First-principles data

[DFT (PBEsol)] AuAg6Zn2, (110) film, about 11 Å thick (on the ordered crystal's own axes), with Pd for the outermost Ag (remark: doubtful: the cells may differ in a second way, such as a distortion that only some of them made, so their differences needn't come from the stated change): work function Φ = 4.78 eV
[r²SCAN+SOC] Pt3Al (I4/mcm), substitutional Sb on the Pt site (site 1 of 2), substitution level 1/24 (remark: doubtful: it includes the strain energy of another functional's geometry): substitution energy E_sub = 0.57 eV
[r2SCAN meta-GGA] Ga3B2P5 (R3m), neutral vacant B site (site 2 of 2), 30-atom supercell, referenced to the pure elements: defect formation enthalpy ΔHf = 2.18 eV
[r²SCAN+SOC] YbPt2B (P6222), neutral vacant Yb site, 36-atom supercell, referenced to the pure elements (remark: doubtful: it includes the strain energy of another functional's geometry): defect formation enthalpy ΔHf = 4.54 eV
[r2SCAN meta-GGA] SrPd4In (F-43m), Au substituting for Pd, 1 in 16: electronic density of states near the Fermi level (within about 0.4 eV) = 0.403 states/eV per atom
[HSE06 hybrid DFT] ScTi2Ru3 (P4/mmm), (110) surface plane, film thickness 8.7 Å: calculated VBM–CBM gap = 0.00 eV
[DFT (PBEsol)] InAlPSb (P3m1), (11-20) surface, 8.5 Å film: calculated VBM–CBM gap = 1.29 eV
[AM05] Co2ZrSi2 (I4/mmm): electronic density of states near the Fermi level (within about 0.4 eV) = 0.599 states/eV per atom